Computed values

## Zr3HfCN3 in Pmm2
PBEsol results
calculated band gap: 0.00 eV